GeCr2VSe6 (R3), Pb substituting for Cr (site 2 of 2), 1 in 8 | PBEsol | D(E) averaged from about 0.4 eV below to about 0.4 eV above E_F: 0.461 states/eV per atom | spin polarization P close to the Fermi level: 62.13 % | total spin magnetic moment of the cell: 25.2 μ_B | maximum atom-resolved spin moment: 2.881 μ_B
HfTi4NbN6 (Pm), neutral N vacancy defect (next to 1 Hf and 5 Ti), 24-atom cell | PBEsol | D(E) averaged from about 0.4 eV below to about 0.4 eV above E_F: 0.397 states/eV per atom
Co2AgCu4 (R3m), Fe substituting for Co (site 1 of 2), 12.5% Fe | r2SCAN | D(E) averaged from about 0.4 eV below to about 0.4 eV above E_F: 0.488 states/eV per atom | spin polarization P close to the Fermi level: -42.61 % | total spin magnetic moment of the cell: 16.29 μ_B | maximum atom-resolved spin moment: 3.133 μ_B
Zr4ZnInC2 (Amm2) | PBEsol | D(E) averaged from about 0.4 eV below to about 0.4 eV above E_F: 0.576 states/eV per atom